Ga2SeS in No. 187, P-6m2 configuration, 0% heteroatomic pairs by PBE+D4 (remark: doubtful: it includes the strain energy of another functional's geometry) → ΔE relative to the P-6m2 ordered structure (33% unlike pairs) 0.392 meV/atom